At the rev-vdW-DF2//r2SCAN+rVV10 level, the reaction O-H* + O-Sn(NMe2)3* → (O)2Sn(NMe2)2* + HNMe2 (later ligand exchange; following O-H* + Sn(NMe2)4 → O-Sn(NMe2)3* + HNMe2; the grafted Sn is bonded to two O of the surface) on hydroxylated m-HfO2(-111), OH_t = 2.3 nm⁻² and OH_br = 2.3 nm⁻² (t = terminal, br = bridging) (1.31 nm² cell) (remark: not checked against measurements) shows a reaction energy to infinitely separated products (best site among those sampled) of 1.42 eV and a reaction energy with products still adsorbed of 0.62 eV.

According to rev-vdW-DF2 on r2SCAN+rVV10 geometries, the reaction Ga-O + HCl → Ga-Cl + H-O of one molecule with one Ga-O bond in vitreous Ga2O3 (at one 1.79 Å bond picked for a low transition state and for a low product, with the attacked Ga bonded to 4 O, and the leaving O to 2 Ga at an angle of 103° to the bond) (remark: the same calculation in r2SCAN+rVV10 missed its lab check on reaction energies; a learned potential made the glass; other bonds change too; the search is unsure in glasses with a metal; the molecule falls apart with no barrier; the attacked bond doesn't fully break) has a reaction energy relative to the gas-phase molecule and the pristine glass (negative = exothermic) of -1.36 eV.

At the RPBE//rev-vdW-DF2 level, the decomposition of MoBr* to Mo* and Br* on the (110) surface of Mo3Si, Si-terminated and precovered with 14.8 Si per nm² (1.35 nm² cell) (remark: this method puts whole depositions too far uphill; the surface itself rearranges; the layer has a lower arrangement that the search missed) shows a reaction energy at infinite separation of the adsorbed species of 0.63 eV.

At the optB88-vdW//rev-vdW-DF2 level, the elementary step HCOOH* → HCO* + OH* over Rh(111) at a (Cp) precoverage of 1.9 per nm² (1.57 nm² cell) (remark: not checked against measurements; an adsorbed state may be short-lived) shows a reaction energy at infinite separation of the adsorbed species of -0.14 eV.